{"compound": "KMnO2", "space_group": "C2/m", "method": "r2SCAN+U+rVV10", "ρ [g/cc]": 3.99, "energy above the convex hull of competing phases [meV per atom]": 6}
{"compound": "Li₇Rh", "space_group": "Pmna, #53", "method": "r2SCAN meta-GGA", "ρ [g/cc]": 1.96, "energy above the convex hull of competing phases [meV per atom]": 39, "atomization energy per atom [eV per atom]": 2.07, "density of states at the Fermi energy [per eV per atom]": 0.38}
{"compound": "lithium monosilicide (LiSi)", "space_group": "I4₁/a, #88", "expt.": "density = 1.852 g/cm³", "method": "DFT (PBE)", "ρ [g/cc]": 1.86, "energy above the convex hull of competing phases [meV per atom]": -10, "atomization energy per atom [eV per atom]": 3.29, "density of states at the Fermi energy [per eV per atom]": 0.03}
{"compound": "Hf₃V₂Si₃", "space_group": "P6₃/mcm, #193", "method": "r2SCAN meta-GGA", "ρ [g/cc]": 9.40, "atomization energy per atom [eV per atom]": 6.09}
{"compound": "Ni₂MnSi", "space_group": "Fm3̄m, #225", "method": "r2SCAN meta-GGA", "ρ [g/cc]": 7.33, "energy above the convex hull of competing phases [meV per atom]": 70, "atomization energy per atom [eV per atom]": 4.74, "density of states at the Fermi energy [per eV per atom]": 0.50}
{"compound": "LiBe₂AlO₄", "space_group": "I4̄, #82", "method": "r2SCAN meta-GGA", "ρ [g/cc]": 2.95, "energy above the convex hull of competing phases [meV per atom]": 74, "atomization energy per atom [eV per atom]": 5.90}
{"compound": "Mg(BF₄)I", "space_group": "Cm, #8", "method": "r2SCAN meta-GGA", "ρ [g/cc]": 3.29, "atomization energy per atom [eV per atom]": 4.59}
{"compound": "LaTa₃O₆", "space_group": "Immm, #71", "method": "r2SCAN meta-GGA", "ρ [g/cc]": 10.18, "atomization energy per atom [eV per atom]": 7.36, "density of states at the Fermi energy [per eV per atom]": 0.247}